Compound & System & experimental value & Functional & Remark & Result \\
\hline
P-3m1 Li₂CeP₂(10-11)/Pnma Sb₂Se₃(100) & - & - & r²SCAN+rVV10 & - & work of separation per unit area 0.45 J/m2; shortest interfacial contact distance 2.26 angstrom; interface dipole (ID) -0.98 eV \\
crystalline Ti₃AlN₄ gate on HfO₂, interfacial oxygen 7 nm⁻² & - & - & r2SCAN meta-GGA & a learned potential made the glass & workfunction of the detached gate metal 6.084 eV \\
AlAs₀.₄₃₇₅P₀.₀₆₂₅Sb₀.₅/CdS₁₋ₓTeₓ (x = 0.0625) heterostructure (substrate: InP(110)) & - & - & HSE06+SOC & - & E_v(first layer) - E_v(second layer) 1.217 eV; calculated energy gap of the first layer 1.531 eV; calculated energy gap of the second layer 1.797 eV \\
K₀.₅Ag₀.₅Ta₀.₅Nb₀.₅O₃/KNbO₃ heterostructure (substrate: KNbO₃(001)) & - & - & a dielectric-dependent hybrid+SOC & this method failed a lab check: barrier for electrons & E_c(second layer) - E_c(first layer) -0.370 eV \\
C2/m Nb₂Se(001)/Cmcm Al₂TiO₅(011) & - & - & r²SCAN+rVV10 & - & shortest interfacial contact distance 2.23 angstrom; interface dipole (ID) 0.06 eV \\
Pb(111)/wurtzite-structured GaN(11−20) interface & - & - & r²SCAN+rVV10 & this method failed its lab check & interface separation energy 0.81 J/m2; metal–substrate work of adhesion W_a (not exceeding 2σ_metal) 0.81 J/m2; angle of contact 42 degrees \\
P21/c SrBiO3(10-1) on C2/m BaBiO3(10-1) & - & - & r²SCAN+rVV10 with HSE06 band edges & - & E_v(film) - E_v(substrate) -0.33 eV; E_c(film) - E_c(substrate) 0.17 eV \\
I4/mmm In(001)/I4₁/a BaAu₂O₄(100) & - & - & r²SCAN+rVV10 & - & shortest interfacial contact distance 2.20 angstrom; interface dipole (ID) 0.00 eV \\
P63/mmc Ti3AlC2(0001) on I41/amd GdVO4(110) & - & - & r²SCAN+rVV10 & - & shortest interfacial contact distance 2.06 angstrom; interface dipole (ID) 0.01 eV \\
Mg(0001)/BN(0001) (layered boron nitride type) interface & - & - & r²SCAN+rVV10 & - & equilibrium interface separation d_eq 4.13 angstrom \\
Pm-3m ThTe(100) on Pm-3m BaZrO₃(100) & - & - & r²SCAN+rVV10 with HSE06 band edges & this method failed a lab check: a barrier's change between two metals on one substrate & electron Schottky barrier 0.65 eV; hole Schottky barrier 4.03 eV \\
Sn(100) on ZnTiO3(10−14) (ilmenite structure) & - & - & r²SCAN+rVV10 & this method failed a lab check: a work of adhesion's change between two substrates & interface separation energy 0.54 J/m2; metal–substrate work of adhesion W_a (not exceeding 2σ_metal) 0.54 J/m2; angle of contact 95 degrees \\
β-Ga₂O₃(001) covered by TaB & - & - & r²SCAN with HSE06 band edges & this method failed its lab check & electron Schottky barrier -0.05 eV; hole Schottky barrier 4.23 eV \\
R-3m Sr₃P₂O₈(01-12)/Pnma CaTiO₃(100) heterointerface & - & - & r²SCAN+rVV10 with HSE06 band edges & - & E_v(film) - E_v(substrate) 0.25 eV; E_c(film) - E_c(substrate) 3.85 eV \\
sevenfold CoSi₂(001)/Si(001) interface with B substituted for Si & 1.69×10¹⁴ cm⁻² & - & HSE06 hybrid DFT & another sort of site lies lower; an idealized interface; the same calculation in r2SCAN failed its lab check & dopant-induced shift of the electron Schottky barrier 0.29 eV \\
Fm-3m Rb₂SnCl₆(100)/R-3m ScAlCO(01-12) & - & - & r²SCAN+rVV10 & - & work of separation per unit area 0.18 J/m2; shortest interfacial contact distance 2.35 angstrom; interface dipole (ID) -0.62 eV \\
F-43m GaSb(100)/F-43m InAs(100) heterointerface, coincidence cell 3 & - & the interface of GaSb with InAs: valence band offset = 0.51 eV (GaSb's edge is the higher) & HSE06 hybrid DFT & - & E_v(film) - E_v(substrate) 0.61 eV \\
P4/nmm LaOCl(001)/F-43m VFeSb(100) heterointerface & - & - & r²SCAN+rVV10 with HSE06 band edges & - & E_v(film) - E_v(substrate) -3.62 eV; E_c(film) - E_c(substrate) 0.54 eV \\
Amm2 BaTiO3(100) on C2/m BiSe2(100) & - & - & r²SCAN+rVV10 & - & work of separation per unit area 0.80 J/m2; shortest interfacial contact distance 2.26 angstrom; interface dipole (ID) -0.86 eV \\
R-3m PdCoO₂(01-12)/P6₃mc ZnO(10-10) & - & - & r²SCAN+rVV10 & this method failed a lab check: work of separation & work of separation per unit area 1.44 J/m2 \\
Pnma SrSnO₃(001)/F-43m YPtSb(110) heterointerface & - & - & r²SCAN+rVV10 with HSE06 band edges & - & E_v(film) - E_v(substrate) -3.75 eV; E_c(film) - E_c(substrate) -0.82 eV \\
crystalline Ta3Ti on amorphous Al2O3 with 4.5 O/nm² between them & - & - & r2SCAN meta-GGA & a learned potential made the glass; this method failed its lab check & effective work function 3.867 eV \\
R-3m AgScO₂(0001)/P6₃mc ZnO(0001)A & - & - & r²SCAN+rVV10 & - & work of separation per unit area 1.69 J/m2; shortest interfacial contact distance 2.03 angstrom; interface dipole (ID) -1.25 eV \\
AlP(001) covered by Y & - & - & r²SCAN with HSE06 band edges & this method failed a lab check: a barrier's change between two contacts on one III–V crystal; this method failed a lab check: a barrier's change between two nitrides or other such compounds on Si or Ge & electron Schottky barrier 0.09 eV; hole Schottky barrier 2.17 eV \\
Si(111) covered by Fe₃Si, with segregated Sn & - & - & r²SCAN with HSE06 band edges & this method failed its lab check & electron Schottky barrier 0.33 eV; hole Schottky barrier 0.79 eV \\
P2₁/m Ir₄Si₅(001)/I-42d ZnGeAs₂(100) & - & - & r²SCAN+rVV10 & - & shortest interfacial contact distance 2.40 angstrom; interface dipole (ID) 0.59 eV \\
Pmc2₁ AlGaN₂(010)/I4/mmm WSi₂(001) & - & - & r²SCAN+rVV10 & this method missed its lab check & film material's bulk static relative permittivity normal to the interface 8.62; bulk ε_∞ of the film material along the surface normal 4.74 \\
Ge(110) covered by TiIr & - & - & r²SCAN with HSE06 band edges & this method failed its lab check & electron Schottky barrier 0.51 eV; hole Schottky barrier 0.14 eV \\
Ge(100) covered by TiCr₂ & - & - & r²SCAN with HSE06 band edges & this method failed its lab check & electron Schottky barrier 0.50 eV; hole Schottky barrier 0.15 eV \\
P4/nmm LaCuOS(001)/Fmmm Rb₂P₃(011) heterointerface & - & - & r²SCAN+rVV10 with HSE06 band edges & - & E_v(film) - E_v(substrate) -0.60 eV; E_c(film) - E_c(substrate) 0.90 eV \\
Im-3m Mo(110)/P-3m1 MgCl₂(0001) & - & - & r²SCAN+rVV10 & this method failed a lab check: work of separation & work of separation per unit area 0.28 J/m2 \\
crystalline Os₃Zr gate on ZrO₂, interfacial oxygen 4.5 nm⁻² & - & - & r²SCAN with HSE06 band edges & a learned potential made the glass; doubtful & hole Schottky barrier 3.598 eV \\